crystal	case	functional	ionization energy [eV]
GeP	sheet, two layers, parallel, P over a deeper P	r2SCAN	5.5